Simulation summary

With DFT-PBEsol, we obtain for Y4AgHg2Ga (R-3m, no. 166) an enthalpy of formation of -0.54 eV/atom.
Calculations on Y2AuCuSb4 (P-4m2) (+1% biaxial strain in the (001) plane) with DFT-PBEsol yield a N(E) within ~0.2 eV of E_F of 0.308 states/eV per atom, a strain energy per atom of 1.372 meV atom⁻¹ and a mean in-plane stress (negative in compression) of 1.015 GPa.
Calculations on Mg9Tb11Ni4 (Cmmm) with DFT-PBE yield a mean atomic volume of 24.4 Å³ per atom.
Calculations on ordered AlP0.8Sb0.2 (Imm2, no. 44) with PET-MAD-S 1.6 (machine-learned potential) yield a mean atomic volume of 22.1 Å³ per atom.